rhombohedral FeF3 in R-3c | PBEsol+U+V | PBEsol+U+V d-orbital weight at the VBM: 15 % | mean U_LR: 5.93 eV | metal–ligand Hubbard ⟨V⟩ (LR): 1.35 eV
GdPd6Bi in No. 123 | r²SCAN | shear elastic modulus: 50 GPa | Young's modulus E: 135 GPa